Calculated properties

Compound & System & Theory & Remark & Bader charge of Ru (ground state) [e] & Bader charge of Ru (with the core hole, counting its charge) [e] \\
\hline
Ru(0001) slab with an ordered (2×2) overlayer of O adatoms in threefold hcp positions (¼ monolayer) & surface Ru atom (bonded to O and 9 Ru, and to 2 C of the adsorbate; 0.9 Å below the adsorbate-free surface's top heavy atom; one of 2 alike) beside the adsorbed product of the step Ru(EtCp)2 → Ru(EtCp)* + EtCp*, θ = 0.99 nm⁻² & r2SCAN on r2SCAN+rVV10 geometries & the product may have lower forms & 0.29 & -0.03 \\
clean RuAl(110) surface & surface Ru atom (bonded to 6 Al and 4 Ru, and to 3 C and Ru of the adsorbate; 0.4 Å above the adsorbate-free surface's top heavy atom) beside intact adsorbed Ru(EtCp)2, θ = 1.00 nm⁻² & r2SCAN on r2SCAN+rVV10 geometries & partly dissociated, with a bond stretched by over 18%; at best metastable, as a reacted form is lower & -1.00 & -0.99 \\